Computed values

PET-MAD-S 1.6 (machine-learned potential) predicts that AuPb₄ in Ccce (+4.5% shear, axes [100] and [001]) has an E(ε) − E(0) of 2.833 meV atom⁻¹ and a τ_shear of 0.684 GPa. EAM (force field) gives TaWCo₆ in P6̄m2 (ε_[112̄0] = +2.4%, uniaxial) an E(ε) − E(0) of -5.212 meV atom⁻¹ and a σ_uniaxial (tensile > 0) of -2.186 GPa. CHGNet 0.3.0 (machine-learned potential) predicts that PdCo₂NiO₄ in P2/m (-0.75% equibiaxial strain in (100)) has an E(ε) − E(0) of 0.522 meV atom⁻¹ and a mean biaxial stress (tension positive) of -1.026 GPa. DFT (PBE) predicts that trigonal Te in P3121 (+1.5% biaxial strain in the (10-10) plane, other dimensions held) has an E(ε) − E(0) of 2.934 meV atom⁻¹ and a mean biaxial stress (tension positive) of 0.878 GPa. DFT (PBEsol) gives Cu₃In₂AlO₆ in C2/m (+2% equibiaxial strain in (001)) an E(ε) − E(0) of 8.073 meV atom⁻¹ and a mean biaxial stress (tension positive) of 5.155 GPa. PET-OMAD-S+D3(BJ) (machine-learned potential) predicts that ZrTiN₂O in Cc (-3% (001) biaxial strain, out-of-plane dimension fixed) has an E(ε) − E(0) of 38.90 meV atom⁻¹ and a mean biaxial stress (tension positive) of -20.08 GPa. GFN1-xTB (tight binding) gives wurtzite InP in P63mc (+4.5% uniaxial strain along [0001]) an E(ε) − E(0) of 16.68 meV atom⁻¹ and a σ_uniaxial (tensile > 0) of 4.476 GPa. GFN1-xTB (tight binding) gives GeSi5N8 in R-3m (-1.5% biaxial strain in the (0001) plane) an E(ε) − E(0) of 7.167 meV atom⁻¹ and a mean biaxial stress (tension positive) of -8.570 GPa.